Calculated properties

Ti3FeN (Cmcm, no. 63), phosphorus substitutional on nitrogen (P(N)), 1 in 6
functional: r²SCAN
average DOS within approximately ±0.4 eV of the Fermi level: 0.625 states/eV per atom

Mn2CoAl (F-43m, no. 216)
functional: N12
remark: doubtful
maximum site-projected spin moment: 2.122 μB

Hf3Te2Se4 (Pm, no. 6)
functional: GAM
remark: doubtful: it includes the strain energy of another functional's geometry
energy relative to the composition-weighted average of HfSe2 and HfTe2 in their R-3m forms: 3.356 meV/atom

La2YIrO7 (Ama2, no. 40)
functional: SevenNet-0 (machine-learned potential)
Debye temperature from elastic constants: 377.3 K

In6Al7 (R-3m, no. 166), (10-11) face, 14.3 Å film
functional: GGA-PBEsol
work function Φ: 4.12 eV

Cu2CrSiSe4 (Fmm2, no. 42)
functional: r²SCAN
remark: doubtful
maximum site-projected spin moment: 3.826 μB

Mg3Pt3Al2 (P6_3/mcm, no. 193)
functional: r²SCAN+rVV10
average DOS within approximately ±0.4 eV of the Fermi level: 0.346 states/eV per atom

Sr3Ca4 (I4/mmm, no. 139)
functional: r²SCAN
average DOS within approximately ±0.2 eV of the Fermi level: 1.379 states/eV per atom